Computed values

Ca$_3$Y$_3$AgS$_8$ (R$\bar{3}$m, No. 166), V$_{S}^{0}$ center (5-fold site), 30 atoms per supercell by HSE → calculated max. energy gap near E$_F$ 0.817 eV, calculated HOMO-LUMO energy gap ΔE$_{HL}$ 0.817 eV
Ru$_5$Ir$_6$Co (001) (Immm, No. 71), film 5.7 angstroms in thickness by GGA-PBEsol → surface formation energy 3.55 J/m^2
HgGa$_2$S$_2$Se$_2$ (C2, No. 5), As$_{Se}$ center, doped with 10% arsenic by LDA → total magnetization of the cell 1 μB, largest local spin magnetic moment μ$_{spin}$ 0.581 μB
Mg$_3$Sc$_3$Pd$_2$Au (P$\bar{6}$2m, No. 189) by r2SCAN+SOC → D(E) averaged from about 0.2 eV below to about 0.2 eV above E$_F$ 0.816 states/eV per atom
Co$_4$ZnGa$_3$ (10$\bar{1}$0) (R$\bar{3}$m, No. 166), film 3.5 angstroms in thickness by HSE (remark: doubtful: it includes the strain energy of another functional's geometry) → surface formation energy 1.11 J/m^2
SrZn3 (R-3m), (11-20) surface, 8.6 Å film by HSE → calculated bandgap energy 0.00 eV
Sr$_2$Pd$_3$ (C2/c, No. 15), Ba$_{Sr}$ center, site fraction 1/12 by SevenNet-l3i5 (machine-learned potential) → substitutional energy 0.16 eV
Pt$_2$SSe$_2$Te (Pm, No. 6) by rev-vdW-DF2 → D(E) averaged from about 0.4 eV below to about 0.4 eV above E$_F$ 0.261 states/eV per atom